We ran r2SCAN meta-GGA on Ti3Ni [P63/mmc] (remark: doubtful: it includes the strain energy of another functional's geometry) and found that its E_form is -0.06 eV atom⁻¹.
When a sheet of SnGeS2Se2 [P21/m] (1 layer) is calculated with r2SCAN+rVV10, the E_form is -0.29 eV atom⁻¹.
When AgZn2Ga [R3m] is calculated with MACE-MPA-0 (machine-learned potential), the E_form is -0.01 eV atom⁻¹.
We ran DFT (PBEsol) on NbV2W9 [Immm] and found that its E_form is -0.07 eV atom⁻¹.
When SnBiAs3S7 [Cm] is calculated with r2SCAN meta-GGA (remark: doubtful: it includes the strain energy of another functional's geometry), the E_form is -0.17 eV atom⁻¹.
We ran rSCAN on CsNaPo [P4/nmm] and found that its E_form is -1.07 eV atom⁻¹.
We ran HSE06 hybrid DFT on MgGaAlSe2STe [P1] and found that its E_form is -0.96 eV atom⁻¹.
We ran r2SCAN meta-GGA on Sc8Ag4Zn3Cd [Fmm2] and found that its E_form is -0.34 eV atom⁻¹.
When Ca2IrGaO6 [C2/m] is calculated with r2SCAN meta-GGA, the E_form is -2.15 eV atom⁻¹.
When BeAg2SnTe3S [P1] is calculated with BEEF-vdW, the E_form is -0.24 eV atom⁻¹.
When Mn2PdPtTe8 [C2/m] is calculated with BEEF-vdW (remark: doubtful: it includes the strain energy of another functional's geometry), the E_form is -0.20 eV atom⁻¹.
When Ag4AuSn [C2/m] is calculated with r2SCAN meta-GGA, the E_form is -0.02 eV atom⁻¹.